Compound & Case & Theory & Remark & Equilibrium trap charge state with the Fermi level at E$_{v}$ of GaAs [e] & Thermodynamically stable charge state at E$_{F}$ = E$_{CBM}$ in GaAs [e] \\
\hline
vacant arsenic site near the boundary between the Al$_{2}$O$_{3}$ overlayer and gallium-terminated GaAs(001) & IF 1, upper cation-terminated (001) GaAs face against Al$_{2}$O$_{3}$, depth 4.7 Å in GaAs, NN: 4 Ga & HSE06 & one site in one model; shallow levels aren't counted; the defect moves or rebonds away from this site & 1 & -3 \\